Calculated properties

ordered AlSb₀.₂₅As₀.₇₅ (No. 215) by a fit to the RPA's screening (on r2SCAN's bands) => inverse screening length 1.16 Å⁻¹
MgNiF6 (R-3) by a fit to the RPA's screening (on r2SCAN's bands) => inverse screening length 1.38 Å⁻¹
ZnBe₂O₃ (No. 36) by a fit to the RPA's screening (on r2SCAN's bands) => inverse screening length 1.51 Å⁻¹
NaTlTa2O7 (Imma) by a fit to the RPA's screening (on r2SCAN's bands) => inverse screening length 1.33 Å⁻¹